DFT results

crystal  case  theory  shortest bond from adsorbate O to surface Ru [Å]
H2O adsorbed on Ru(0001), with a quarter layer of O in hcp hollows (2×2)  coverage 0.99 per nm², intact  rev-vdW-DF2  2.25
benzaldehyde adsorbed on bare RuO2(110)  intact molecule, surface coverage 0.85 nm^-2  rev-vdW-DF2  2.12